Calculated properties

Q: What does HSE06 give for Ti_i in 1T-hafnium disulphide (P-3m1, trigonal) (each chemical potential set to the energy per atom of the pure element) (remark: a lower state may be missing; not converged with the cell's size; the guest may have taken a host atom's site; a hybrid suits this metal reservoir poorly; not checked against measurements)?
A: The charge-state +4 formation energy (EF at the VB maximum) is -5.79 eV.